Computed values

- C8H6Te2 (P21/c, #14): HSE06+D3 mean bond length between the Te site and its 2 nearest neighbours 2.061 Å
- silicon ditelluride (P21/c, #14): r2SCAN mean bond length between the Te site and its 2 nearest neighbours 2.535 Å